First-principles data

GFN1-xTB (tight binding) predicts that InAlP2 in P3m1 (+0.5% biaxial strain in the (0001) plane) has an energy relative to the unstrained cell of 0.370 meV/atom and a mean in-plane stress, positive in tension of 0.630 GPa.

PET-OMat-S (machine-learned potential) gives monoclinic Ta2NbGe3Si3 in C2, No. 5 (uniaxial [100] strain of +1.5%) an energy relative to the unstrained cell of 2.734 meV/atom and a uniaxial stress, positive in tension of 3.682 GPa.

PET-OMat-S (machine-learned potential) predicts that tetragonal Sr2HfTiO6 in P4/mmm, No. 123 (ε = +1% along [100], all other strain components zero) has an energy relative to the unstrained cell of 1.231 meV/atom and a uniaxial stress, positive in tension of 2.923 GPa.

SevenNet-l3i5 (machine-learned potential) predicts that tetragonal Cs3BrI2 in I4/mmm, No. 139 (ε_biax = -2.25% in the (001) plane, all other strains zero) has an energy relative to the unstrained cell of 4.109 meV/atom and a mean in-plane stress, positive in tension of -0.549 GPa.

DFT-PBEsol gives Zn2GaAl3O8 in Cm (+3% uniaxial strain along [010], other dimensions held) an energy relative to the unstrained cell of 7.436 meV/atom and a uniaxial stress, positive in tension of 8.089 GPa.

DFT-PBE gives α-quartz silicon(IV) oxide (uniaxial [0001] strain of -2.4%) an energy relative to the unstrained cell of 2.431 meV/atom and a uniaxial stress, positive in tension of -2.136 GPa.

DFT-PBE gives monoclinic Sr2HfZrO6 in P21/c, No. 14 (ε_biax = +2.4% in the (001) plane, all other strains zero) an energy relative to the unstrained cell of 16.31 meV/atom and a mean in-plane stress, positive in tension of 7.675 GPa.

rev-vdW-DF2 gives h-boron nitride (ε = +1.6% along [1-100], all other strain components zero) an energy relative to the unstrained cell of 6.005 meV/atom and a uniaxial stress, positive in tension of 13.60 GPa.

SevenNet-0 (machine-learned potential) predicts that tetragonal molybdenum iron boride in P4/mbm, No. 127 (ε = +2% along [100], all other strain components zero) has an energy relative to the unstrained cell of 4.813 meV/atom and a uniaxial stress, positive in tension of 7.208 GPa.

CHGNet 0.3.0 (machine-learned potential) gives rhombohedral TaNb3Co8 in R3m, No. 160 ((0001) plane strained biaxially by -1.5%) an energy relative to the unstrained cell of 4.310 meV/atom and a mean in-plane stress, positive in tension of -3.651 GPa.

SevenNet-0 (machine-learned potential) gives orthorhombic V7WCN5 in Amm2, No. 38 (under +5.4% shear between [100] and [010]) an energy relative to the unstrained cell of 10.85 meV/atom and a shear stress of 6.588 GPa.

MACE-MPA-0 (machine-learned potential) predicts that hexagonal TaNbCo3Cu3 in P-6m2, No. 187 ((11-20) plane strained biaxially by +2.4%) has an energy relative to the unstrained cell of 14.25 meV/atom and a mean in-plane stress, positive in tension of 7.369 GPa.

MACE-MPA-0 (machine-learned potential) gives In4Ga3AlN8 in P3m1 (-0.5% biaxial strain in the (11-20) plane) an energy relative to the unstrained cell of 0.525 meV/atom and a mean in-plane stress, positive in tension of -1.229 GPa.

PET-MAD-S 1.6 (machine-learned potential) predicts that trigonal HgZn2S3 in P3m1, No. 156 (ε_biax = +1% in the (0001) plane, all other strains zero) has an energy relative to the unstrained cell of 1.980 meV/atom and a mean in-plane stress, positive in tension of 1.423 GPa.

PET-OMat-S+D3(BJ) (machine-learned potential) predicts that rhombohedral LuTlPI in R3m, No. 160 ((0001) plane strained biaxially by -3.6%) has an energy relative to the unstrained cell of 21.68 meV/atom and a mean in-plane stress, positive in tension of -3.256 GPa.

LAK gives trigonal Al3PAsSb in P3m1, No. 156 (ε_biax = -4.5% in the (0001) plane, all other strains zero) an energy relative to the unstrained cell of 58.82 meV/atom and a mean in-plane stress, positive in tension of -9.282 GPa.